Relaxed structures from a DFT study of these cases:
- Ti on Si's site with added H near the interface of nitrided SiO2 on the polar faces of 4H-SiC
- Ti on Si's site near the interface of nitrided SiO2 on the polar faces of 4H-SiC

They can include metastable forms and reference structures, such as a clean host or a free molecule. Learned potentials proposed many of the starting structures, and made any amorphous part.

A periodic cell (C83H3N13O62Si121Ti, charge -2, net moment 2 μB), relaxed in r2SCAN:
283
Lattice="11.0972 0 0 -0.4268 11.089 0 -0.4669 -0.38 26.8402" pbc="T T T"
C 7.983 0.704 0.54
C 2.016 2.064 0.717
C 3.282 7.294 0.7
C 0.203 7.954 0.69
C 10.12 2.949 0.798
C 6.335 6.525 0.76
N 4.997 1.387 0.913
C 1.211 5.062 0.862
N 8.366 8.795 0.887
N 5.397 9.569 0.86
N 2.444 10.254 0.938
N 10.538 10.975 0.895
N 7.083 3.614 0.963
N 4.185 4.292 0.971
N 9.246 5.831 0.998
Si 9.721 1.145 1.311
Si 5.02 7.861 1.287
Si 1.989 8.556 1.338
Si 10.04 9.294 1.302
Si 7.091 10.019 1.26
Si 1.57 0.327 1.371
Si 6.677 1.902 1.354
Si 3.751 2.592 1.365
Si 0.753 3.339 1.428
Si 8.767 4.14 1.435
Si 5.836 4.785 1.438
Si 2.937 5.524 1.432
Si 8.045 7.084 1.409
Si 4.138 10.767 1.369
Si -0.163 6.254 1.471
C 1.572 0.385 3.25
C 9.676 1.139 3.212
C 6.703 1.865 3.24
C 4.987 7.781 3.201
C 1.988 8.504 3.231
C 10.12 9.243 3.209
C 7.124 10.037 3.184
C 3.707 2.597 3.256
C 0.739 3.34 3.292
C 8.824 4.096 3.297
C 5.849 4.838 3.299
C 2.875 5.572 3.294
C -0.127 6.296 3.316
C 7.971 7.063 3.277
C 4.138 10.74 3.251
Si 8.835 10.491 3.848
Si 6.272 0.148 3.872
Si 3.282 0.875 3.889
Si 0.295 1.606 3.886
Si 8.4 2.362 3.881
Si 5.424 3.099 3.895
Si 2.451 3.836 3.913
Si 10.538 4.571 3.917
Si 7.551 5.336 3.918
Si 4.578 6.069 3.906
Si 1.584 6.793 3.904
Si 9.681 7.545 3.903
Si 6.698 8.306 3.864
Si 3.705 9.016 3.866
Si 0.716 9.747 3.875
C 6.278 0.146 5.777
C 3.292 0.88 5.783
C 0.301 1.614 5.775
C 8.411 2.36 5.775
C 5.437 3.103 5.779
C 2.448 3.842 5.793
C 10.544 4.579 5.793
C 7.555 5.334 5.8
C 4.579 6.072 5.795
C 1.587 6.796 5.795
C 9.686 7.542 5.787
C 6.694 8.291 5.772
C 3.711 9.011 5.774
C 0.727 9.743 5.771
C 8.836 10.488 5.752
Si 1.583 0.377 6.407
Si 9.687 1.121 6.391
Si 6.707 1.868 6.412
Si 3.734 2.608 6.401
Si 0.73 3.346 6.4
Si 8.831 4.092 6.403
Si 5.851 4.832 6.421
Si 2.873 5.569 6.418
Si -0.13 6.312 6.409
Si 7.978 7.058 6.418
Si 4.993 7.793 6.423
Si 2.006 8.519 6.423
Si 10.116 9.263 6.408
Si 7.129 10.008 6.409
Si 4.144 10.738 6.413
C 1.584 0.376 8.289
C 9.68 1.119 8.261
C 6.701 1.872 8.303
C 3.744 2.614 8.266
C 0.723 3.356 8.269
C 8.822 4.099 8.277
C 5.845 4.831 8.31
C 2.874 5.567 8.3
C -0.137 6.319 8.287
C 7.977 7.054 8.311
C 4.989 7.787 8.317
C 2.003 8.514 8.315
C 10.116 9.263 8.291
C 7.127 10.003 8.305
C 4.143 10.735 8.306
Si -0.136 -0.099 8.937
Si 7.982 0.641 8.939
Si 4.991 1.373 8.94
Si 2.038 2.115 8.865
Si 10.092 2.846 8.866
Si 7.127 3.6 8.936
Si 1.156 5.104 8.897
Si 9.264 5.815 8.932
Si 6.27 6.556 8.948
Si 8.415 8.781 8.947
Si 4.142 4.328 8.953
Si 3.283 7.286 8.967
Si 0.289 8.036 8.953
Si 5.419 9.507 8.959
Si 2.437 10.234 8.971
C 2.074 2.243 10.664
C 10.08 2.85 10.717
C 10.871 -0.11 10.785
C 7.961 0.652 10.835
C 4.979 1.372 10.841
C 7.132 3.605 10.833
C 1.147 5.141 10.763
C 9.265 5.81 10.836
C 6.276 6.552 10.846
C 8.413 8.773 10.844
C 2.502 10.144 10.834
C 4.161 4.338 10.867
C 3.283 7.254 10.876
C 0.275 8.035 10.864
C 5.432 9.49 10.864
Si 0.73 3.366 11.151
Si 9.7 1.142 11.433
Si 6.683 1.879 11.445
Si 8.862 4.07 11.435
Si 7.987 7.054 11.442
Si 3.696 2.612 11.468
Si 5.867 4.833 11.48
Si 2.844 5.539 11.492
Si -0.129 6.303 11.487
Si 4.984 7.758 11.497
Si 1.99 8.497 11.496
Si 10.119 9.309 11.48
Si 7.13 10.008 11.461
Si 4.134 10.723 11.481
Ti 1.614 0.476 11.587
C 0.744 3.291 12.885
C 9.726 1.171 13.339
C 6.683 1.887 13.324
C 7.999 7.059 13.315
C 3.683 2.605 13.407
C 8.901 4.053 13.359
C 5.904 4.834 13.399
C 2.824 5.502 13.433
C -0.131 6.253 13.445
C 4.969 7.726 13.426
C 1.963 8.49 13.403
C 10.123 9.316 13.412
C 7.12 10.014 13.357
C 4.134 10.715 13.397
C 1.587 0.422 13.81
Si 8.414 2.358 13.924
Si 2.211 3.736 13.905
Si -0.369 4.377 13.893
Si 7.661 5.329 13.926
Si 8.821 10.557 13.949
Si 6.262 0.16 13.962
Si 0.363 1.816 13.971
Si 5.422 3.13 13.996
Si 9.681 7.586 13.965
Si 6.701 8.269 13.977
Si 3.681 8.983 13.953
Si 3.321 0.884 14.107
Si 4.551 5.966 14.053
Si 1.563 6.727 14.085
Si 0.719 9.762 14.151
C 0.724 3.354 15.208
H 6.716 8.259 15.461
O 8.421 2.201 15.574
O 7.935 5.44 15.553
O 3.492 8.904 15.586
O 8.598 10.737 15.6
N 6.354 0.414 15.716
O 3.72 0.992 15.722
O 4.558 5.689 15.706
N 9.513 7.748 15.692
N 5.429 3.122 15.769
N 1.626 6.746 15.884
N 0.743 9.362 15.897
Si 7.975 0.759 16.196
Si 5.141 1.488 16.329
H 0.706 3.357 16.298
Si 2.141 8.382 16.318
Si 8.982 6.296 16.438
Si 5.019 4.502 16.73
O 10.337 5.408 16.741
Si -0.617 8.725 16.741
Si 0.604 6.211 17.192
O 6.11 5.175 17.743
O 7.972 0.876 17.784
O 3.916 3.929 17.827
O 8.227 6.756 17.768
O 0.018 7.628 17.777
O 2.619 8.335 17.849
O 9.745 9.637 17.871
O 5.012 1.558 17.958
Si 6.875 6.351 18.531
O 1.157 5.613 18.629
O 5.965 7.685 18.693
O 0.296 0.622 18.814
Si 4.025 2.594 18.751
O 2.557 1.942 18.936
Si 10.014 10.455 19.228
Si 7.641 0.396 19.276
O 6.049 10.347 19.326
Si 2.484 8.815 19.365
O 2.078 10.38 19.353
Si 1.745 0.708 19.541
Si 5.551 8.845 19.744
O 9.021 -0.219 19.817
O 7.424 5.82 19.953
Si 0.68 6.357 20.029
O 3.963 8.78 20.014
O 7.405 1.741 20.142
O 10.135 6.216 20.131
O 1.448 7.81 20.119
O 4.601 2.84 20.236
O -0.372 9.799 20.572
Si 8.796 5.527 20.761
O 8.917 3.897 20.872
O 1.442 0.851 21.144
O 6.251 8.452 21.141
Si 7.909 2.712 21.347
O 1.176 5.631 21.399
Si 5.114 2.626 21.748
Si 0.22 10.68 21.824
O 6.539 3.389 21.911
O 5.428 1.08 22.145
O 8.563 6.142 22.227
O 7.609 10.423 22.169
O 8.643 1.839 22.5
Si 6.612 9.208 22.507
O 10.535 0.072 22.759
O 3.975 3.122 22.765
O 1.267 9.915 22.796
Si 8.978 0.336 23.009
Si 1.275 5.782 23.002
O 5.305 9.815 23.23
O 2.321 6.931 23.439
Si 5.282 0.244 23.528
Si 7.72 6.607 23.504
O 7.327 8.162 23.462
O 1.823 4.378 23.559
O 6.387 5.702 23.664
O -0.119 6.127 23.73
O 3.722 0.233 23.866
Si 3.174 3.664 24.052
Si 2.037 10.368 24.16
O 8.633 0.012 24.572
O 4.575 7.318 24.65
O 6.154 0.866 24.758
O 4.192 4.683 24.782
Si 5.286 5.869 24.83
O 8.626 6.531 24.816
Si 2.981 7.527 24.785
O 2.576 9.066 24.919
O 1.5 0.139 25.115
O 2.637 2.531 25.067
Si 10.118 6.049 25.106
O -0.063 2.156 25.198
O 8.269 2.367 25.337
O 9.977 4.464 25.445
Si 7.608 0.863 25.525
Si 1.41 1.655 25.694
Si 9.73 2.91 25.83
O 2.528 6.708 26.113
O -0.292 7.151 26.111
O 6.117 5.891 26.201
H 0.792 4.688 26.612

A periodic cell (C83H3N13O62Si121Ti, charge -3, net moment 1 μB), relaxed in r2SCAN:
283
Lattice="11.0972 0 0 -0.4268 11.089 0 -0.4669 -0.38 26.8402" pbc="T T T"
C 7.985 0.704 0.539
C 2.015 2.064 0.718
C 3.282 7.296 0.702
C 0.203 7.954 0.693
C 10.119 2.951 0.798
C 6.335 6.525 0.763
N 4.994 1.392 0.907
C 1.212 5.062 0.86
N 8.365 8.797 0.889
N 5.397 9.566 0.855
N 2.447 10.256 0.937
N 10.54 10.974 0.894
N 7.082 3.612 0.963
N 4.185 4.295 0.968
N 9.246 5.833 0.995
Si 9.721 1.146 1.309
Si 5.021 7.861 1.289
Si 1.99 8.557 1.341
Si 10.04 9.295 1.305
Si 7.086 10.027 1.266
Si 1.569 0.325 1.373
Si 6.677 1.893 1.36
Si 3.751 2.596 1.365
Si 0.752 3.341 1.431
Si 8.767 4.139 1.439
Si 5.837 4.786 1.44
Si 2.938 5.526 1.434
Si 8.045 7.087 1.41
Si 4.149 10.769 1.373
Si -0.163 6.252 1.473
C 1.574 0.386 3.249
C 9.678 1.138 3.211
C 6.705 1.867 3.241
C 4.989 7.783 3.202
C 1.99 8.504 3.231
C 10.122 9.244 3.209
C 7.126 10.037 3.187
C 3.709 2.598 3.254
C 0.741 3.341 3.292
C 8.824 4.096 3.297
C 5.849 4.84 3.298
C 2.876 5.572 3.295
C -0.127 6.298 3.316
C 7.971 7.062 3.277
C 4.139 10.742 3.251
Si 6.274 0.15 3.868
Si 3.284 0.874 3.891
Si 0.297 1.606 3.887
Si 8.401 2.363 3.882
Si 5.428 3.1 3.897
Si 2.452 3.836 3.914
Si 10.538 4.572 3.915
Si 7.551 5.335 3.92
Si 4.579 6.07 3.908
Si 1.585 6.794 3.905
Si 9.681 7.547 3.906
Si 6.701 8.307 3.867
Si 3.705 9.019 3.868
Si 0.719 9.747 3.875
Si 8.835 10.489 3.851
C 6.28 0.145 5.775
C 3.293 0.879 5.781
C 0.302 1.614 5.773
C 8.415 2.359 5.774
C 5.438 3.103 5.777
C 2.449 3.841 5.791
C 10.544 4.58 5.79
C 7.555 5.333 5.8
C 4.579 6.072 5.795
C 1.587 6.794 5.794
C 9.687 7.542 5.787
C 6.695 8.291 5.773
C 3.712 9.011 5.773
C 0.728 9.742 5.769
C 8.838 10.488 5.754
Si 1.584 0.376 6.409
Si 9.69 1.12 6.396
Si 6.71 1.867 6.413
Si 3.736 2.607 6.402
Si 0.73 3.346 6.399
Si 8.832 4.091 6.405
Si 5.851 4.831 6.425
Si 2.874 5.568 6.422
Si -0.13 6.311 6.411
Si 7.978 7.059 6.422
Si 4.993 7.794 6.427
Si 2.006 8.517 6.424
Si 10.118 9.263 6.412
Si 7.13 10.008 6.413
Si 4.145 10.738 6.416
C 1.587 0.375 8.284
C 9.685 1.118 8.265
C 6.706 1.872 8.3
C 3.748 2.612 8.262
C 0.723 3.357 8.262
C 8.824 4.099 8.276
C 5.845 4.831 8.312
C 2.876 5.565 8.301
C -0.136 6.319 8.286
C 7.978 7.056 8.312
C 4.99 7.788 8.319
C 2.003 8.513 8.31
C 10.119 9.264 8.292
C 7.129 10.004 8.307
C 4.144 10.735 8.304
Si 7.987 0.642 8.944
Si 4.995 1.373 8.942
Si 2.039 2.116 8.861
Si 10.094 2.846 8.868
Si 7.128 3.599 8.938
Si 1.157 5.102 8.898
Si 9.265 5.815 8.934
Si -0.127 -0.1 8.953
Si 4.142 4.324 8.963
Si 6.27 6.557 8.952
Si 3.282 7.287 8.971
Si 0.292 8.037 8.954
Si 8.419 8.784 8.953
Si 5.419 9.51 8.97
Si 2.437 10.233 8.978
C 2.073 2.265 10.646
C 10.08 2.854 10.717
C 10.881 -0.108 10.791
C 7.966 0.655 10.837
C 4.992 1.376 10.833
C 7.133 3.606 10.833
C 1.147 5.143 10.763
C 9.266 5.812 10.835
C 6.275 6.553 10.847
C 8.417 8.775 10.848
C 2.501 10.136 10.823
C 4.161 4.327 10.873
C 3.282 7.253 10.878
C 0.276 8.036 10.863
C 5.429 9.499 10.87
Si 0.731 3.368 11.151
Si 9.712 1.138 11.432
Si 6.685 1.878 11.443
Si 8.862 4.071 11.433
Si 7.986 7.058 11.441
Si 3.685 2.574 11.484
Si 5.862 4.831 11.478
Si 2.849 5.534 11.489
Si -0.128 6.307 11.483
Si 4.983 7.767 11.495
Si 1.989 8.509 11.489
Si 10.131 9.321 11.476
Si 7.128 10.01 11.459
Si 4.097 10.746 11.489
Ti 1.655 0.534 11.652
C 0.749 3.282 12.887
C 9.721 1.173 13.34
C 6.679 1.887 13.325
C 8 7.06 13.316
C 3.687 2.626 13.424
C 8.902 4.054 13.358
C 5.907 4.836 13.399
C 2.822 5.506 13.43
C -0.132 6.254 13.442
C 4.97 7.724 13.426
C 1.963 8.494 13.407
C 10.124 9.315 13.415
C 7.124 10.014 13.357
C 4.141 10.707 13.405
C 1.569 0.424 13.866
Si 8.412 2.357 13.92
Si 2.216 3.739 13.908
Si -0.367 4.376 13.887
Si 7.66 5.33 13.92
Si 8.824 10.558 13.947
Si 6.26 0.154 13.96
Si 0.357 1.814 13.986
Si 5.42 3.133 13.997
Si 4.55 5.965 14.047
Si 9.681 7.587 13.96
Si 6.7 8.272 13.973
Si 3.685 8.984 13.954
Si 3.316 0.887 14.067
Si 1.563 6.729 14.077
Si 0.716 9.766 14.157
C 0.721 3.366 15.21
H 6.717 8.26 15.458
O 8.422 2.204 15.574
O 7.93 5.438 15.553
O 3.495 8.889 15.591
O 8.602 10.736 15.602
N 6.359 0.411 15.718
O 3.726 0.994 15.703
O 4.56 5.687 15.706
N 9.515 7.74 15.694
N 5.443 3.12 15.776
N 1.622 6.737 15.885
N 0.744 9.351 15.908
Si 7.977 0.76 16.189
Si 5.138 1.483 16.317
H 0.7 3.377 16.3
Si 2.142 8.371 16.314
Si 8.978 6.292 16.434
Si 5.019 4.497 16.723
Si -0.615 8.714 16.743
O 10.328 5.401 16.753
Si 0.599 6.203 17.188
O 7.981 0.876 17.781
O 3.914 3.925 17.826
O 6.102 5.173 17.75
O 8.222 6.754 17.767
O 0.014 7.616 17.785
O 2.619 8.32 17.85
O 9.742 9.624 17.877
O 5.008 1.549 17.952
Si 6.87 6.35 18.527
O 1.154 5.605 18.631
Si 4.023 2.586 18.739
O 5.961 7.686 18.694
O 0.289 0.618 18.814
O 2.552 1.938 18.93
Si 10.009 10.449 19.226
Si 7.641 0.396 19.267
O 6.048 10.347 19.324
O 2.071 10.374 19.348
Si 2.481 8.81 19.359
Si 1.741 0.704 19.533
Si 5.547 8.847 19.741
O 9.017 -0.223 19.819
O 7.419 5.825 19.953
Si 0.676 6.357 20.023
O 3.959 8.784 20.014
O 7.403 1.739 20.137
O 10.13 6.217 20.132
O 1.447 7.808 20.122
O 4.594 2.828 20.231
O -0.376 9.798 20.574
Si 8.791 5.527 20.758
O 8.911 3.897 20.866
O 1.441 0.85 21.138
O 6.246 8.455 21.14
Si 7.903 2.711 21.341
O 1.169 5.631 21.397
Si 5.109 2.622 21.742
Si 0.218 10.682 21.821
O 6.532 3.388 21.903
O 5.429 1.078 22.145
O 8.56 6.137 22.227
O 7.611 10.421 22.17
O 8.638 1.839 22.495
Si 6.611 9.208 22.506
O 10.534 0.079 22.755
O 3.971 3.119 22.759
O 1.266 9.92 22.794
Si 8.976 0.338 23.009
Si 1.269 5.783 23
O 5.307 9.816 23.232
O 2.312 6.935 23.437
Si 5.286 0.245 23.532
Si 7.718 6.604 23.505
O 7.325 8.158 23.458
O 1.822 4.38 23.552
O 6.387 5.698 23.663
O -0.124 6.124 23.729
O 3.724 0.236 23.864
Si 3.171 3.663 24.048
Si 2.037 10.372 24.159
O 8.633 0.013 24.569
O 4.571 7.315 24.63
O 6.16 0.868 24.757
O 4.191 4.681 24.774
Si 5.283 5.869 24.828
O 8.625 6.531 24.814
Si 2.979 7.527 24.783
O 2.579 9.068 24.912
O 1.499 0.142 25.111
O 2.632 2.53 25.06
Si 10.116 6.048 25.11
O -0.064 2.156 25.197
O 8.272 2.367 25.331
O 9.975 4.462 25.44
Si 7.613 0.864 25.533
Si 1.408 1.656 25.699
Si 9.73 2.909 25.834
O 2.531 6.711 26.11
O -0.292 7.151 26.109
O 6.11 5.898 26.198
H 0.794 4.688 26.611

A periodic cell (C83H3N13O62Si121Ti, charge -1, net moment 1 μB), relaxed in r2SCAN:
283
Lattice="11.0972 0 0 -0.4268 11.089 0 -0.4669 -0.38 26.8402" pbc="T T T"
C 7.975 0.702 0.537
C 2.014 2.061 0.716
C 3.275 7.289 0.698
C 0.199 7.949 0.69
C 10.118 2.942 0.796
C 6.33 6.519 0.76
N 4.991 1.38 0.919
C 1.203 5.06 0.865
N 8.363 8.786 0.884
N 5.392 9.566 0.863
N 2.435 10.25 0.939
N 10.531 10.97 0.895
N 7.082 3.613 0.968
N 4.18 4.287 0.973
N 9.24 5.827 1.004
Si 9.717 1.136 1.31
Si 6.667 1.906 1.348
Si 5.015 7.854 1.289
Si 1.982 8.551 1.338
Si 10.034 9.288 1.299
Si 7.091 10.006 1.254
Si 1.563 0.325 1.365
Si 3.745 2.591 1.368
Si 0.751 3.335 1.432
Si 8.765 4.139 1.434
Si 5.829 4.781 1.441
Si 2.931 5.516 1.434
Si 8.039 7.078 1.411
Si 4.125 10.759 1.363
Si -0.169 6.251 1.472
C 1.563 0.38 3.248
C 9.67 1.135 3.209
C 6.696 1.859 3.234
C 4.979 7.772 3.201
C 1.98 8.496 3.23
C 10.112 9.236 3.208
C 7.115 10.029 3.178
C 4.128 10.735 3.244
C 3.697 2.595 3.259
C 0.731 3.337 3.295
C 8.819 4.091 3.297
C 5.841 4.833 3.304
C 2.867 5.565 3.297
C -0.131 6.287 3.319
C 7.97 7.058 3.281
Si 8.823 10.487 3.843
Si 6.264 0.142 3.874
Si 3.272 0.871 3.894
Si 0.286 1.608 3.891
Si 8.393 2.356 3.887
Si 5.412 3.092 3.898
Si 2.437 3.832 3.925
Si 10.534 4.564 3.932
Si 7.543 5.329 3.928
Si 4.563 6.063 3.919
Si 1.577 6.785 3.92
Si 9.681 7.534 3.916
Si 6.687 8.297 3.862
Si 3.697 9.008 3.866
Si 0.708 9.739 3.875
C 8.82 10.478 5.741
C 6.264 0.14 5.767
C 3.274 0.876 5.781
C 0.284 1.612 5.777
C 8.396 2.356 5.773
C 5.416 3.098 5.778
C 2.427 3.838 5.806
C 10.533 4.573 5.808
C 7.541 5.325 5.805
C 4.552 6.063 5.808
C 1.572 6.789 5.806
C 9.681 7.527 5.801
C 6.681 8.28 5.764
C 3.697 9.007 5.766
C 0.711 9.736 5.763
Si 1.563 0.369 6.403
Si 9.67 1.111 6.387
Si 6.691 1.864 6.405
Si 3.713 2.604 6.411
Si 0.714 3.342 6.429
Si 8.82 4.085 6.417
Si 5.833 4.827 6.424
Si -0.13 6.296 6.448
Si 7.966 7.05 6.422
Si 4.979 7.787 6.419
Si 1.993 8.516 6.42
Si 10.102 9.255 6.405
Si 7.114 9.998 6.399
Si 4.129 10.734 6.406
Si 2.843 5.561 6.455
C 9.659 1.104 8.249
C 1.561 0.362 8.271
C 6.686 1.872 8.284
C 3.72 2.614 8.276
C 0.707 3.334 8.306
C 8.818 4.091 8.29
C 5.828 4.831 8.305
C -0.124 6.296 8.341
C 7.968 7.048 8.309
C 4.978 7.785 8.304
C 1.993 8.517 8.302
C 10.1 9.255 8.281
C 7.111 9.992 8.286
C 4.132 10.737 8.289
C 2.833 5.559 8.351
Si -0.155 -0.108 8.93
Si 7.953 0.63 8.916
Si 4.978 1.375 8.925
Si 2.014 2.086 8.88
Si 10.082 2.819 8.879
Si 7.11 3.599 8.923
Si 9.26 5.816 8.943
Si 6.258 6.555 8.943
Si 0.284 8.045 8.946
Si 8.4 8.777 8.94
Si 5.404 9.507 8.946
Si 4.126 4.335 8.961
Si 1.132 5.038 9.038
Si 3.273 7.297 8.961
Si 2.427 10.239 8.953
C 2.111 2.084 10.67
C 9.997 2.758 10.714
C 10.811 -0.112 10.773
C 7.881 0.622 10.801
C 4.982 1.387 10.813
C 7.116 3.616 10.806
C 9.279 5.824 10.838
C 6.267 6.562 10.838
C 0.274 8.111 10.841
C 8.39 8.772 10.838
C 5.423 9.501 10.848
C 2.524 10.167 10.8
C 4.142 4.363 10.865
C 3.308 7.327 10.854
C 1.177 5.231 10.993
Si 9.574 1.08 11.387
Si 6.662 1.893 11.426
Si 3.692 2.61 11.42
Si 8.85 4.067 11.388
Si 7.976 7.058 11.442
Si 0.587 2.643 11.468
Si 5.856 4.845 11.47
Si 2.909 5.653 11.507
Si -0.137 6.432 11.501
Si 4.995 7.793 11.493
Si 1.995 8.538 11.483
Si 10.087 9.321 11.468
Si 7.098 10.001 11.453
Si 4.14 10.747 11.456
Ti 1.581 0.349 11.672
C 0.92 4.226 12.155
C 9.626 1.147 13.285
C 6.662 1.928 13.303
C 3.64 2.64 13.328
C 8.905 4.08 13.274
C 7.984 7.086 13.313
C 7.089 10.032 13.348
C 5.905 4.867 13.386
C 2.896 5.622 13.435
C -0.154 6.405 13.44
C 4.973 7.778 13.423
C 1.962 8.525 13.393
C 10.094 9.35 13.415
C 4.114 10.764 13.376
Si -0.362 4.543 13.545
Si 0.321 1.683 13.646
Si 2.21 3.882 13.555
C 1.573 0.361 13.84
Si 6.245 0.201 13.946
Si 8.404 2.394 13.897
Si 7.671 5.346 13.897
Si 3.674 9.03 13.947
Si 5.39 3.169 13.965
Si 9.646 7.642 13.982
Si 6.689 8.299 13.98
Si 8.775 10.567 13.952
Si 3.291 0.93 14.089
Si 4.589 6.032 14.074
Si 1.575 6.783 14.082
Si 0.699 9.731 14.179
C 0.683 3.339 14.565
O 8.424 2.236 15.545
O 7.974 5.404 15.519
H 6.711 8.287 15.463
H 0.635 3.257 15.648
O 3.475 8.955 15.579
O 8.572 10.762 15.598
N 6.337 0.458 15.697
O 3.694 1.043 15.693
N 5.394 3.158 15.735
O 4.606 5.749 15.721
N 9.486 7.743 15.708
N 1.656 6.763 15.879
N 0.717 9.343 15.911
Si 7.959 0.802 16.183
Si 5.12 1.528 16.307
Si 2.143 8.401 16.323
Si 9.03 6.24 16.412
Si 5.024 4.53 16.727
O 10.416 5.369 16.654
Si 10.459 8.701 16.762
Si 0.635 6.205 17.181
O 6.131 5.157 17.749
O 7.961 0.922 17.769
O 3.911 3.955 17.817
O 8.307 6.633 17.779
O 0.005 7.594 17.778
O 2.609 8.365 17.85
O 5.005 1.59 17.934
O 9.725 9.613 17.889
Si 6.923 6.322 18.529
O 1.179 5.61 18.622
Si 4.028 2.621 18.747
O 6.057 7.691 18.654
O 0.354 0.577 18.778
O 2.571 1.949 18.946
Si 10.032 10.455 19.224
Si 7.657 0.422 19.263
O 6.09 10.345 19.307
Si 2.521 8.814 19.378
O 2.144 10.385 19.42
Si 1.776 0.702 19.55
Si 5.607 8.834 19.711
O 9.057 -0.151 19.803
O 7.437 5.818 19.972
Si 0.701 6.355 20.025
O 4.019 8.736 19.975
O 7.399 1.753 20.144
O 10.158 6.21 20.14
O 1.476 7.806 20.118
O 4.616 2.868 20.227
O -0.37 9.796 20.573
Si 8.816 5.524 20.769
O 8.933 3.895 20.881
O 1.428 0.861 21.143
O 6.293 8.445 21.117
Si 7.916 2.716 21.35
O 1.199 5.628 21.397
Si 5.122 2.639 21.741
Si 0.222 10.681 21.822
O 6.548 3.393 21.921
O 5.423 1.087 22.132
O 8.583 6.14 22.238
O 7.628 10.421 22.156
O 8.647 1.839 22.504
Si 6.627 9.207 22.485
O 10.545 0.07 22.77
O 3.982 3.128 22.762
O 1.272 9.914 22.791
Si 8.986 0.334 23.002
Si 1.288 5.777 22.999
O 5.313 9.815 23.197
O 2.338 6.924 23.442
Si 5.283 0.239 23.505
Si 7.728 6.614 23.501
O 7.33 8.166 23.459
O 1.827 4.375 23.569
O 6.395 5.708 23.669
O -0.104 6.126 23.733
O 3.727 0.224 23.863
Si 3.183 3.665 24.05
Si 2.04 10.363 24.154
O 8.635 0.011 24.568
O 6.151 0.857 24.747
O 4.582 7.322 24.679
O 4.199 4.684 24.788
Si 5.293 5.869 24.831
O 8.632 6.542 24.819
Si 2.985 7.525 24.788
O 2.57 9.061 24.926
O 1.507 0.137 25.117
O 2.648 2.531 25.073
Si 10.122 6.051 25.098
O -0.058 2.161 25.206
O 8.265 2.365 25.34
Si 7.602 0.86 25.506
O 9.972 4.467 25.453
Si 1.418 1.655 25.684
Si 9.727 2.91 25.821
O 2.526 6.703 26.117
O -0.288 7.145 26.117
O 6.125 5.88 26.208
H 0.783 4.686 26.616
